First-principles data

HSE06 run on Mg₃La [#194] finished: N(E) within ~0.2 eV of EF = 0.879 states/eV per atom
PBEsol run on Ag₄Zn₂InGa [#65], uniaxial strain ∥ [001]: +0.75% finished: N(E) within ~0.2 eV of EF = 0.278 states/eV per atom